{"formula": "Rb₂CdI₂Cl₂", "sg": "#139", "xc": "WC", "remark": "doubtful: it includes the strain energy of another functional's geometry", "mixing energy relative to Rb₂CdCl₄ and Rb₂CdI₄ in the I4/mmm structure [meV per atom]": -30.47}